We ran transition-state theory on optB88-vdW//r2SCAN+rVV10 on the reaction O-[C3H9Si]* + HfCl4 → O-HfCl3* + [C3H9Si]Cl at a full inhibitor layer of (dimethylamino)trimethylsilane (bound by SiMe3(NMe2) → SiC3H9* + C2H6N*; 0.7 per nm²) on dried a-SiO2 with strained, exposed Si sites and 1.4 free OH/nm² (in-plane cell area 1.45 nm², pressure of the gas 10 Pa) (remark: not checked against measurements; one patch of a glass that a learned potential made; the slab has a lower form; with estimated vibrations) and found that its lg(r_net / s⁻¹) per site, competing pathways excluded, T = 150 °C is -15.6, its lg(r_net / s⁻¹) per site, competing pathways excluded, T = 250 °C is -12.9 and its lg(r_net / s⁻¹) per site, competing pathways excluded, T = 350 °C is -11.0.

When the reaction O-H* + SiH3Cl → O-SiH3* + HCl on OH-terminated amorphous HfO2 (6.7 OH nm⁻²) (in-plane cell area 1.19 nm², pressure of the gas 10 Pa) is calculated with transition-state theory on ωB97M-V//r2SCAN+rVV10 (remark: r2SCAN+rVV10 missed its lab check on sticking probabilities; a lower path may exist; one patch of a glass that a learned potential made; other bonds change too), the lg(r_net / s⁻¹) per site, competing pathways excluded, T = 150 °C is -4.2, the lg(r_net / s⁻¹) per site, competing pathways excluded, T = 250 °C is -3.3, the lg(r_net / s⁻¹) per site, competing pathways excluded, T = 350 °C is -2.7 and the lg(r_net / s⁻¹) per site, competing pathways excluded, T = 450 °C is -2.3.

When the reaction Hf(NMe2)4 → Hf(NMe2)3* + NMe2* (Hf(NMe2)4 = tetrakis(dimethylamido)hafnium) at a full inhibitor layer of (dimethylamino)trimethylsilane (bound by SiMe3(NMe2) → SiC5H14N* + ½ H2; 2.2 per nm²) on bare Ru(10-10) (0.92 nm² cell, gas at 10 Pa) is calculated with transition-state theory on r2SCAN+rVV10 (remark: not checked against measurements; an unconfirmed saddle; crowded by its periodic images; its electronic state is in doubt; r2SCAN+rVV10's magnetism here may be an artefact; the inhibitors move aside, over an unknown barrier; the product can fall back, so it assumes a further step that takes 1 s; with estimated vibrations), the lg(r_net / s⁻¹) per site, competing pathways excluded, T = 150 °C is -29.7, the lg(r_net / s⁻¹) per site, competing pathways excluded, T = 250 °C is -27.8 and the lg(r_net / s⁻¹) per site, competing pathways excluded, T = 350 °C is -26.5.

When the reaction HfCl4 → HfCl3* + Cl* at a full inhibitor layer of isopropanol (bound by iPrOH → C3H7O* + ½ H2; 3.4 per nm²) on bare Cu(111) (1.48 nm² cell, gas at 10 Pa) is calculated with transition-state theory on optB88-vdW//r2SCAN+rVV10 (remark: not checked against measurements; from a constrained structure, not a true saddle; includes a rearrangement of the surface; the inhibitors move aside, over an unknown barrier; the top may be a constrained point on the way into the layer; with estimated vibrations), the lg(r_net / s⁻¹) per site, competing pathways excluded, T = 150 °C is 1.5, the lg(r_net / s⁻¹) per site, competing pathways excluded, T = 250 °C is 1.3 and the lg(r_net / s⁻¹) per site, competing pathways excluded, T = 350 °C is 1.2.

When the reaction [C8H17S]* + Ru(EtCp)2 → EtCp* + [C8H17S]Ru(EtCp) (Ru(EtCp)2 = bis(ethylcyclopentadienyl)ruthenium) at a full inhibitor layer of 1-octanethiol (bound by OctSH → C8H17S* + ½ H2; 5.6 per nm²), less one molecule per cell, on bare TiN(100) surface (in-plane cell area 1.78 nm², pressure of the gas 10 Pa) is calculated with transition-state theory on optB88-vdW//r2SCAN+rVV10 (remark: not checked against measurements; from a constrained structure, not a true saddle; the final products' energy is unknown; the reference layer relaxed to a lower form; with estimated vibrations), the lg(r_net / s⁻¹) per site, competing pathways excluded, T = 150 °C is -87.6, the lg(r_net / s⁻¹) per site, competing pathways excluded, T = 250 °C is -71.1 and the lg(r_net / s⁻¹) per site, competing pathways excluded, T = 350 °C is -59.8.

When the reaction Hf(NMe2)4 → C8H23HfN4* + H* (by C-H scission; Hf(NMe2)4 = tetrakis(dimethylamido)hafnium) at a full inhibitor layer of acetone (bound by acetone → C3H5O* + ½ H2; 4.7 per nm²) on bare W(110) (1.48 nm² cell, gas at 10 Pa) is calculated with transition-state theory on rev-vdW-DF2//r2SCAN+rVV10 (remark: not checked against measurements; a product has no bond to the surface, and might desorb; an unconfirmed saddle; assumes that the H is carried off; with estimated vibrations), the lg(r_net / s⁻¹) per site, competing pathways excluded, T = 150 °C is -20.7, the lg(r_net / s⁻¹) per site, competing pathways excluded, T = 250 °C is -18.0 and the lg(r_net / s⁻¹) per site, competing pathways excluded, T = 350 °C is -16.2.

When the reaction N-H* + Ni(dmap)2 → N-Ni(dmap)* + Hdmap (Ni(dmap)2 = bis(1-dimethylamino-2-propoxo)nickel) on a-Si3N4 with 4.3 NH2/nm² and 4.3 NH/nm² (in-plane cell area 2.33 nm², pressure of the gas 10 Pa) is calculated with transition-state theory on HSE06-D3(BJ)//r2SCAN+rVV10 (remark: r2SCAN+rVV10 missed its lab check on sticking probabilities; a lower, reacted state exists; a structure isn't fully relaxed; an upper limit; its edge-sharing tetrahedra may be unusually reactive; its electronic state is in doubt; one patch of a glass that a learned potential made; the slab has a lower form), the lg(r_net / s⁻¹) per site, competing pathways excluded, T = 150 °C is 0.2, the lg(r_net / s⁻¹) per site, competing pathways excluded, T = 250 °C is 0.4, the lg(r_net / s⁻¹) per site, competing pathways excluded, T = 350 °C is 0.2 and the lg(r_net / s⁻¹) per site, competing pathways excluded, T = 450 °C is 0.1.